Simulation summary

OFR2 run on Zr4Ta2NiGe2 (zirconium tantalum nickel germanide) [Amm2] (remark: doubtful: it includes the strain energy of another functional's geometry) finished: formation energy referenced to the P-62m phases of Zr6NiGe2 and Ta6NiGe2 = 75.16 meV/atom